Simulation summary

crystal  symmetry  case  method  remark  substitution energy E$_{sub}$ [eV]
tetragonal Nb$_3$Si$_2$  P4/mbm  $\mathrm{Ir_{Nb}}$ defect (6-fold site), substitution level 1/18  PET-OMat-S (machine-learned potential)  -  1.1
cubic Ge$_3$P$_4$  P-43m  $\mathrm{Si_{Ge}}$ defect, substitution level 1/24  HSE06 hybrid DFT  doubtful: it includes the strain energy of another functional's geometry  -0.4
Rb2Ag2GeS4  C2/c  Ca substituting for Ag (site 1 of 2), 1 in 8  optPBE-vdW  doubtful: it includes the strain energy of another functional's geometry  -2.1
BaAu3Ge  C2/m  Sb substituting for Ge, 1 in 6  DFT (PBEsol)  -  0.2
monoclinic Hf$_2$Zr$_2$N$_3$  Cm  $\mathrm{C_{N}}$ defect (site 3 of 6), substitution level 1/18  MACE-MPA-0 (machine-learned potential)  -  1.3
tetragonal Zr$_2$CuS$_4$  I4$_1$/amd  $\mathrm{Zn_{Cu}}$ defect, substitution level 1/4  DFT (PBEsol)  -  -0.1
monoclinic La$_6$AuGa  C2/m  $\mathrm{Zn_{Au}}$ defect, substitution level 1/4  DFT (PBEsol)  -  0.9
monoclinic Hg$_2$Zn$_3$S$_5$  Cm  $\mathrm{Al_{Zn}}$ defect (site 3 of 3), substitution level 1/9  DFT (PBEsol)  -  0.0
monoclinic SiO$_2$  C2/m  $\mathrm{Pd_{Si}}$ defect (site 1 of 2), substitution level 1/12  SevenNet-0 (machine-learned potential)  -  10.2
orthorhombic ZnGeO$_3$  Pnma  $\mathrm{As_{Zn}}$ defect, substitution level 1/8  DFT (PBEsol)  -  3.1
Ba3Hf2ZrO9  P-3m1  Nb substituting for Hf, 1 in 6  HSE06 hybrid DFT  doubtful: it includes the strain energy of another functional's geometry  3.4
La2CuSi2  C2/m  Sn substituting for Si (3-fold site), 1 in 12  PET-OMAD-S (machine-learned potential)  -  0.3